First-principles data

formula & symmetry & system & method & remark & result & lab value \\
\hline
HfScIr2 & P42/mmc & +1.2% uniaxial strain along [100] & r²SCAN & - & c-axis length 6.662 Å; density 14.84 g/cm³; average nearest-neighbor distance 2.801 Å; d_min(Hf–first shell) 2.795 Å; longest center-to-vertex distance in the Hf coordination polyhedron 2.808 Å; mean transverse strain ε_trans -0.859 % & - \\
tetragonal CdAs2 & I4_122 & ε_biax = +1.6% in the (100) plane & HSE06 & - & c-axis length 4.777 Å; density 5.642 g/cm³; average nearest-neighbor distance 2.535 Å; d_min(As–first shell) 2.435 Å; longest center-to-vertex distance in the As coordination polyhedron 2.748 Å; relative change in the (100) interplanar spacing -2.034 % & unstrained CdAs2 (tetragonal, I4122): a = 7.95, c = 4.68 Å, density = 5.88 g/cm³ \\
orthorhombic WV2O8 & Cmm2 & ε_biax = +1% in the (001) plane & r²SCAN & doubtful: two programs disagree under PBEsol & c-axis length 3.931 Å; d_min(V–first shell) 1.605 Å & - \\
stannite Cu2HgSiTe4 & I-42m & +2% uniaxial strain along [100] & HSE06 & - & c-axis length 11.81 Å; density 6.356 g/cm³; average nearest-neighbor distance 2.593 Å; d_min(Cu–first shell) 2.593 Å; longest center-to-vertex distance in the Cu coordination polyhedron 2.596 Å; mean transverse strain ε_trans -0.832 % & unstrained Cu2HgSiTe4 (stannite, I-42m): density = 6.551 g/cm³ (300 K, X-ray); unstrained Cu2HgSiTe4 (tetragonal, I-42m): c = 11.835 Å \\
tetragonal Cu2Ta & I4/mmm & - & r²SCAN & doubtful & c-axis length 10.61 Å & - \\
trigonal Al3GaAsSb3 & P3m1 & ε_biax = +1% in the (10-10) plane & PBEsol & - & c-axis length 14.20 Å; density 4.374 g/cm³; average nearest-neighbor distance 2.596 Å; d_min(Sb–first shell) 2.641 Å; longest center-to-vertex distance in the Sb coordination polyhedron 2.691 Å; relative change in the (10-10) interplanar spacing -0.673 % & - \\
tetragonal Fe4WV5 & P4/mmm & - & PBEsol & doubtful & c-axis length 14.17 Å & - \\
Ga2SeS & R3m & +2% biaxial strain in the (0001) plane & r2SCAN+D3(BJ) & doubtful & c-axis length 23.38 Å; relative change in the (0001) interplanar spacing -1.068 % & - \\
tetragonal MoTi4 & I4/m & uniaxial strain ε = +1.5% along [100] & r²SCAN & - & c-axis length 3.202 Å; density 5.654 g/cm³; average nearest-neighbor distance 2.659 Å; d_min(Mo–first shell) 2.636 Å; longest center-to-vertex distance in the Mo coordination polyhedron 2.695 Å; mean transverse strain ε_trans -0.598 % & - \\
rhombohedral Mg3BeS2Se2 & R3m & ε_biax = -2.25% in the (10-10) plane & HSE06 & - & c-axis length 38.60 Å; density 2.784 g/cm³; average nearest-neighbor distance 2.331 Å; d_min(Mg–first shell) 2.412 Å; longest center-to-vertex distance in the Mg coordination polyhedron 2.535 Å; relative change in the (10-10) interplanar spacing 7.028 % & - \\
gamma-H4NI & - & - & rev-vdW-DF2 & doubtful & c-axis length 4.351 Å & a = 6.19, c = 4.38 Å (γ (B25)) \\
orthorhombic CdCu2Ce2 & Immm & - & PBEsol & doubtful & c-axis length 7.469 Å & - \\
Au4Cu3In & I4/mmm & +2.4% uniaxial strain along [100] & r²SCAN & - & c-axis length 14.04 Å; density 14.39 g/cm³; average nearest-neighbor distance 2.704 Å; d_min(In–first shell) 2.833 Å; longest center-to-vertex distance in the In coordination polyhedron 2.998 Å; mean transverse strain ε_trans -1.068 % & - \\
orthorhombic C2N2Se & Cmce & - & r2SCAN+D3(BJ) & doubtful & c-axis length 12.77 Å & - \\
tetragonal RuNiSrGe2 & I-4m2 & ε_biax = +1.6% in the (100) plane & r²SCAN & - & c-axis length 11.35 Å; density 6.862 g/cm³; average nearest-neighbor distance 2.572 Å; d_min(Sr–first shell) 3.290 Å; longest center-to-vertex distance in the Sr coordination polyhedron 3.532 Å; relative change in the (100) interplanar spacing -1.040 % & - \\
tetragonal CO2 & P4_2/mnm & - & r2SCAN+rVV10 & - & c-axis length 4.602 Å; density 1.806 g/cm³; average nearest-neighbor distance 1.161 Å; d_min(C–first shell) 1.161 Å; longest center-to-vertex distance in the C coordination polyhedron 1.161 Å & CO2 (solid, Pa-3): density = 1.56 g/cm³ (solid) \\